Simulation summary

Task: estimate the PBEsol+DMFT at 600 K with U = 4.7 eV and J = 0.1 eV, paramagnetic result for Nb3TcO10 (space group I4/mmm) (u: 4.7, j: 0.1, double counting: following, bands: pbesol, kelvin: 600).
Answer: band gap of the paramagnetic state from DMFT 0.0 eV, DMFT mass renormalization 1.29, DMFT Sommerfeld coefficient per mole of formula units 24.9 mJ/(mol K²), largest long-time local moment (z component, paramagnetic DMFT) 0.33 μB and largest single-axis instantaneous local moment from dynamical mean-field theory 1.60 μB

Task: estimate the r²SCAN+rVV10 result for a (111)-oriented LaTh₂Sb₃Te surface (space group Cc, #9).
Answer: surface formation energy 1.04 J/m^2

Q: What does DFT-r2SCAN give for RbNdTa2O6 (space group R-3m)?
A: The mean atomic volume is 15.5 Å³/atom.

Task: estimate the r²SCAN+U result for MgNiO₂ (space group Fd-3m, #227).
Answer: magnetization M 0.50 μ_B/atom

Q: What does DFT-r2SCAN give for K₈MnGa₇O₁₆(OH)₄ (space group P1, #1)?
A: The mean atomic volume is 14.4 Å³/atom.

Q: What does DFT-r2SCAN give for PdSnGe (space group Cmce)?
A: The ρ is 8.39 g/cm3, the energy relative to competing phases is 132 meV per atom, the cohesive energy is 3.95 eV per atom and the total DOS at the Fermi energy is 0.38 per eV per atom.

Q: What does PBEsol+DMFT at 600 K with a fixed double counting give for Mo₂MnRu₃Zn₂ (space group Pn-3m, #224) (double counting: fixed, bands: pbesol, kelvin: 600)?
A: The percentage of magnetic-ion-derived states at the poorer edge of the DMFT gap Eg, reported as 0 if Eg is zero or set by a wide band is 0.00 %.

Q: What does DFT-r2SCAN give for a (311)-oriented CoAl₂ surface (space group Fm-3m, #225) (non-spin-polarized)?
A: The work function is 4.30 eV.

Q: What does r²SCAN+DMFT at 600 K with a fixed double counting give for TiVRu4Ge2 (space group R-3m) (double counting: fixed, bands: r2scan, kelvin: 600)?
A: The percentage of magnetic-ion-derived states at the poorer edge of the DMFT gap Eg, reported as 0 if Eg is zero or set by a wide band is 0.00 %.

Q: What does DFT-r2SCAN give for boron carbide (space group Cmc2₁, #36)?
A: The enthalpy of formation is -0.12 eV per atom.
In the lab, B4C (R-3m) shows a formation enthalpy of -17.1 kcal/mol (298 K).

Task: estimate the DFT-r2SCAN result for NiSi3 (space group Pm-3m).
Answer: enthalpy of formation -0.07 eV per atom

Q: What does DFT-r2SCAN give for BiTeF (space group P3m1, #156)?
A: The magnetization M is 0.00 μ_B/atom.

Q: What does DFT-r2SCAN give for RhIn₂ (space group Fm-3m, #225)?
A: The ρ is 8.75 g/cm3, the energy relative to competing phases is 38 meV per atom, the cohesive energy is 3.82 eV per atom and the total DOS at the Fermi energy is 0.49 per eV per atom.

Q: What does PET-MAD, harmonic, on a structure that the potential relaxed and DFT didn't give for In₇Si₂ (space group P-3m1, #164)?
A: The lowest Γ-point optical phonon frequency from a machine-learned potential (negative if imaginary) is 3 cm-1, the maximum phonon frequency at Γ from a machine-learned interatomic potential (no NAC) is 524 cm-1, the MLIP-predicted frequency of the softest cell-doubling mode (negative for an unstable mode) is -31 cm-1, the frequency of the most unstable phonon mode with a machine-learned interatomic potential (negative, or 0 if all modes are stable) is -31 cm-1 and the maximum phonon frequency (machine-learning potential) is 524 cm-1.

Q: What does r²SCAN+rVV10 give for Ni3GeS5 (space group R-3m) (remark: the magnetic order is undecided)?
A: The highest magnetic moment on any atom is 1.36 μB and the net magnetization is 0.00 T.

Q: What does r²SCAN+U+rVV10 give for manganese bromide (space group R-3m, #166)?
A: The magnetization M is 0.00 μ_B/atom.

Task: estimate the r²SCAN+U+rVV10 result for the (11-1) surface of CuFe2GeC2O4F12 (space group C2/c) (remark: may be polar).
Answer: surface formation energy 0.64 J/m^2

Task: estimate the r²SCAN+rVV10 result for Cs₂TlCuMn₂Te₄ (space group P4₂/nnm, #134).
Answer: highest magnetic moment on any atom 4.42 μB, net magnetization 0.00 T and magnetic energy difference ΔE = E_other − EFM (lowest-energy other order) -56 meV per magnetic atom

Q: What does r²SCAN+U give for BaNiInO₄ (space group Pnma, #62)?
A: The highest magnetic moment on any atom is 0.98 μB, the net magnetization is 0.00 T and the magnetic energy difference ΔE = E_other − EFM (lowest-energy other order) is -64 meV per magnetic atom.

Q: What does r²SCAN+rVV10 give for HfSn₂O₆ (space group Pbcn, #60)?
A: The calculated electronic band gap is 2.89 eV.

Task: estimate the DFT-r2SCAN result for FeNi3Ge4 (space group R3).
Answer: magnetization M 0.00 μ_B/atom

Q: What does DFT-r2SCAN give for Y₂CrNiSi₄ (space group Pmmn, #59)?
A: The calculated electronic band gap is 0.00 eV.

Task: estimate the DFT-r2SCAN result for Sc(IO₃)(SeO₄) (space group P3, #143).
Answer: magnetization M 0.00 μ_B/atom

Task: estimate the r²SCAN+rVV10 result for Fr₄Sr₃CaBi₄ (space group P4/nmm, #129).
Answer: modulus of rigidity (G) 7 GPa and Young's modulus E 19 GPa